DFT results

1. silver indium diselenide (space group P3m1): r2SCAN+rVV10 formation enthalpy -0.41 eV atom⁻¹; vs experimental value: AgInSe2 (I-42d): formation enthalpy -241.8 kJ/mol
2. Cs$_3$KAu$_6$S$_5$ (space group P31m): r2SCAN+rVV10 average electron effective mass 0.81 m_0
3. Zr2CoGa3 (space group P63/mmc): r2SCAN V$_{zz}$ at the Zr nucleus 2.09 ×10²¹ V/m², Zr-site field-gradient asymmetry parameter 0.00, unsigned quadrupole coupling constant (QCC) of Zr 8.90 MHz, highest Zr NQR frequency 2.67 MHz, V$_{zz}$ at the Co nucleus 3.82 ×10²¹ V/m², Co-site field-gradient asymmetry parameter 0.00
4. InAlSe$_2$ (space group C2/c): r2SCAN+rVV10 stiffness coefficient c$_{46}$ -5.8 GPa
5. MoRhIr$_2$ (space group Amm2): r2SCAN number of 4d electrons per molybdenum atom in filled states 5.1, molybdenum 4d band centre (filled states only, Fermi level at zero) -3.64 eV, number of 4d electrons per rhodium atom in filled states 8.2, rhodium 4d band centre (filled states only, Fermi level at zero) -3.57 eV, number of 5d electrons per iridium atom in filled states 7.8, iridium 5d band centre (filled states only, Fermi level at zero) -4.01 eV
6. CaPt3 (space group R-3m): r2SCAN imaginary part of the interband dielectric function at 0.5 eV 71, imaginary part of the interband dielectric function at 0.75 eV 59, imaginary part of the interband dielectric function at 1 eV 56, imaginary part of the interband dielectric function at 1.25 eV 43, imaginary part of the interband dielectric function at 1.5 eV 35, imaginary part of the interband dielectric function at 2 eV 22
7. Sc$_2$ZrO (space group Cmmm): r2SCAN (remark: metallic, and in good metals electrons carry most of the heat) ratio of bulk to shear moduli (K/G) 1.71, v$_l$ 6.23 km s⁻¹, speed of sound (transverse waves) 3.57 km s⁻¹, average sound speed v$_{avg}$ 3.96 km s⁻¹, Debye characteristic temperature 454 K, minimum phonon thermal conductivity 1.1 W/m·K
8. C$_{16}$H$_{17}$ClN$_4$OS (space group P$\bar{1}$): r2SCAN+rVV10 average net Bader charge per C atom 0.27 e, average net Bader charge per H atom 0.13 e, average net Bader charge per O atom -1.26 e, average net Bader charge per N atom -1.26 e, average net Bader charge per S atom -0.05 e, average net Bader charge per Cl atom -0.26 e
9. Sn$_2$TaSe$_6$ (space group C2/m): r2SCAN+rVV10 tin 5s density of states at the Fermi energy per eV per tin atom 0.10, tin 5p density of states at the Fermi energy per eV per tin atom 0.029, tantalum 5d density of states at the Fermi energy per eV per tantalum atom 0.89, selenium 4p density of states at the Fermi energy per eV per selenium atom 0.079
10. SrPt4ZnSb (space group R-3): r2SCAN bulk modulus B$_0$ 147 GPa
11. La6Rh2Sn (space group C2/m): r2SCAN imaginary part of the interband dielectric function at 3 eV 14, imaginary part of the interband dielectric function at 5 eV 7.5
12. YSc$_2$Mg$_5$ (space group I4/mmm): r2SCAN ρλ figure of merit along the worst transport axis 24.0 ×10⁻¹⁶ Ω m², current spin polarisation P 9 %
13. TlBrF (space group Pm): r2SCAN+rVV10 ΔE$_{hull}$ 24 meV per atom, cohesive energy E$_c$ 2.94 eV atom⁻¹, ρ 6.83 g cm⁻³, ΔE$_f$ with SOC -1.315 eV atom⁻¹
14. NbV4Ni4P4 (space group I4/m): r2SCAN stiffness coefficient c$_{16}$ -8.8 GPa
15. InSeF (space group C2/m): r2SCAN+rVV10 ratio of bulk to shear moduli (K/G) 2.58, v$_l$ 2.86 km s⁻¹, speed of sound (transverse waves) 1.45 km s⁻¹, average sound speed v$_{avg}$ 1.62 km s⁻¹, Debye characteristic temperature 175 K, minimum phonon thermal conductivity 0.42 W/m·K
16. Y2Sc3Ir2 (space group C2/m): r2SCAN ρλ figure of merit along the worst transport axis 46.6 ×10⁻¹⁶ Ω m²